Computed values

Compound, Space group, Case, Theory, Remark, Result
hexagonal Hf1 Mo1 N2, #187, "(112̄0) facet, d_slab = 3.6 Å", DFT (LDA), -, density of states within about 0.2 eV of the Fermi energy 0.680 states/eV per atom
bcc W, -, "(1 1 1) facet, d_slab = 3.6 Å", DFT (LDA), -, density of states within about 0.2 eV of the Fermi energy 1.700 states/eV per atom
Au, Im-3m, "(111) surface, 12.4 Å film", DFT-PBE, -, density of states within about 0.2 eV of the Fermi energy 0.275 states/eV per atom
D022 NbAl3, I4/mmm, "(100) surface, 5.7 Å film", optB88-vdW, -, density of states within about 0.2 eV of the Fermi energy 0.694 states/eV per atom
orthorhombic Al3 Ni2 Pt1, #65, "(1 0 0) facet, d_slab = 4.1 Å", DFT-PBEsol, -, density of states within about 0.2 eV of the Fermi energy 0.602 states/eV per atom
ω-Zr, #191, -, DFT-PBE, -, density of states within about 0.2 eV of the Fermi energy 0.955 states/eV per atom
TaNbN2, Imm2, "(100) surface, 8.8 Å film", DFT-PBEsol, -, density of states within about 0.2 eV of the Fermi energy 0.529 states/eV per atom
rhombohedral Pb1 Th1, #166, "(112̄0) facet, d_slab = 7.0 Å", r2SCAN+SOC, -, density of states within about 0.2 eV of the Fermi energy 0.961 states/eV per atom
body-centered cubic Tl, -, "(1 1 1) facet, d_slab = 16.1 Å", DFT-PBEsol, doubtful, density of states within about 0.2 eV of the Fermi energy 0.310 states/eV per atom
tetragonal Al4 Ba1, #139, "(1 0 0) facet, d_slab = 11.3 Å", DFT-r2SCAN, doubtful, density of states within about 0.2 eV of the Fermi energy 0.389 states/eV per atom
HfTiS2Se2, Cm, -, PBE+D3(BJ), doubtful, density of states within about 0.2 eV of the Fermi energy 0.107 states/eV per atom
trigonal Se1 Te1 Ti1, #156, -, PBE+D3(BJ), -, density of states within about 0.2 eV of the Fermi energy 0.419 states/eV per atom; avg. Fermi velocity vF 3.858 10⁵ m/s
CeAsS, P4/nmm, -, DFT-r2SCAN, -, density of states within about 0.2 eV of the Fermi energy 1.653 states/eV per atom; spin polarisation in the vicinity of the Fermi level 86.06 %; largest local spin magnetic moment μ_spin 0.710 μB
MoRu, P-6m2, -, DFT-PBEsol, -, density of states within about 0.2 eV of the Fermi energy 0.891 states/eV per atom; avg. Fermi velocity vF 5.115 10⁵ m/s
Au6Ag, C2/m, "(001) surface, 6.4 Å film", PBE+D3, "doubtful: the k-mesh, or the interpolation on it, may be too coarse", density of states within about 0.2 eV of the Fermi energy 0.309 states/eV per atom
VO₂(R), -, "(1 0 0) facet, d_slab = 11.4 Å", DFT-PBEsol, -, density of states within about 0.2 eV of the Fermi energy 0.471 states/eV per atom; spin polarisation in the vicinity of the Fermi level 80.67 %; largest local spin magnetic moment μ_spin 1.264 μB